Calculated properties

Formula  Symmetry  Functional  Nearest neighbours (Ir–Ga) [Å]  Nearest neighbours (Pd–Ga) [Å]  Nearest neighbours (Sr–Ga) [Å]
SrIrPdGa2  #119  r²SCAN  2.49  2.49  3.32